Simulation summary

an O vacancy near the interface of SiO2 on GaN(1-100), 3.5 Å into the amorphous SiO2 from interface 2, at a site bonded to 2 Si by HISS (remark: one site in one model; shallow levels aren't counted) => energetically favoured charge state with EF at the top of the GaN valence band 2 e, charge state with the lowest formation energy for EF at the CBM of GaN 0.00 e